atomic Cl adsorbed on Si(111), with one CH3 on each top Si atom (adsorbate surface density 0.87 × 10¹⁸ m⁻²) was studied in r²SCAN+rVV10 in VASP (remark: not checked against measurements; the gap nearly closes, so it's sensitive to the cell and method), where its adsorption energy (negative if bound) equals -1.04 eV and its adsorption energy (against half a free Cl2 molecule) equals 0.25 eV.
Within HSE06 on r²SCAN geometries, an H atom (neighbours Zn at 1.62 Å (which has 3 O), Zn at 1.70 Å (4 O); nearest O at 2.48 and 2.66 Å) at interstitial H (charge -1; as H on metal; nearest metals Zn at 1.6 Å, Zn at 1.7 Å, In at 3.2 Å, In at 3.4 Å and Zn at 3.4 Å) in low-density a-InGaZnO4 model with ρ = 5.53 g·cm⁻³ (remark: such values missed their lab check, which had only other elements; a learned potential made the glass; usually not the lowest form at this charge) is found to have a quadrupole coupling C_Q of ²H of 0.063 MHz and a field-gradient asymmetry η of 0.49.
Within r²SCAN ΔSCF on r²SCAN+rVV10 geometries, a Cl atom (in BCl2; bonded to B; one of 2 alike) of the adsorbed product of the step O-H* + BCl3 → O-BCl2* + HCl on α-cristobalite SiO2(101) with 4.9 single silanols per nm² (coverage 0.61 per nm²) (remark: not checked against measurements; the product may have lower forms) is found to have a core-level Cl 2p3/2 binding-energy shift (relative to Cl bonded to B in gaseous BCl3) of -0.95 eV, an initial-state part of the Cl 2p3/2 shift (relative to Cl bonded to B in gaseous BCl3) of -0.28 eV and a final-state (screening) part of the Cl 2p3/2 shift (relative to Cl bonded to B in gaseous BCl3) of -0.67 eV.
Within transition-state theory on HSE06-D3(BJ)//r²SCAN+rVV10, the reaction C4H10N* + H2O → BuNH2 + OH* at a full inhibitor layer of butylamine (bound by BuNH2 + OH* → C4H10N* + H2O; 4.2 per nm²) on a-HfO2 (6.7 OH/nm²) (1.19 nm² periodic slab, gas held at 10 Pa) (remark: r2SCAN+rVV10 missed its lab check on layers' densities and losses; a higher saddle may lie on the way; a lower path may exist; an unconfirmed saddle; one patch of a glass that a learned potential made; with estimated vibrations) is found to have a log10 of the net rate per site in s⁻¹, ignoring competing reactions (150 °C) of -0.9, a log10 of the net rate per site in s⁻¹, ignoring competing reactions (250 °C) of -0.1, a log10 of the net rate per site in s⁻¹, ignoring competing reactions (350 °C) of 0.4 and a log10 of the net rate per site in s⁻¹, ignoring competing reactions (450 °C) of 0.9.
A C atom (bonded to 2 H and 2 C; one of 2 alike) of intact adsorbed trimethyl(pyrrolidino)silane on Ru(0001) with one hcp-bound O atom per four top-layer Ru atoms (2×2 periodicity) (adsorbed at a surface density of 0.99 × 10¹⁴ per cm²) was studied in RPBE ΔSCF on r²SCAN+rVV10 geometries (remark: not checked against measurements), where its core-level C 1s binding-energy shift (relative to C bonded to 2 H and 2 C in gaseous SiMe3(NC4H8), after adding the adsorbate-free surface's work function) equals -0.67 eV.
Within optB88-vdW//rev-vdW-DF2, Mo(CO)6/Mo(110) (remark: the same calculation in rev-vdW-DF2 missed its lab check on binding energies) is found to have a harmonic free energy of adsorption at 10 Pa (200 °C) of -2.96 eV, a harmonic free energy of adsorption at 10 Pa (300 °C) of -2.65 eV and a harmonic free energy of adsorption at 10 Pa (400 °C) of -2.33 eV.